{"compound": "C8H6N2O2Se4", "space_group": "P-1, #2", "method": "RS-DDH", "computed VBM–CBM gap [eV]": 1.5}
{"compound": "Ta5Mo2", "space_group": "C2/m, #12", "method": "DFT-PBEsol", "computed VBM–CBM gap [eV]": 0.0}
{"compound": "BeZn2SSe2", "space_group": "Imm2, #44", "method": "DFT-HSE06", "computed VBM–CBM gap [eV]": 3.1}
{"compound": "C3S8", "space_group": "P-1, #2", "method": "optPBE-vdW", "computed VBM–CBM gap [eV]": 1.4}